Simulation summary

- Al$_2$Si$_2$O$_7$ in C2/m: SevenNet-l3i5 (machine-learned potential) formation enthalpy -2.81 eV per atom [lab value: Al2Si2O7 (metakaolinite): formation enthalpy -3341 kJ/mol (298 K)]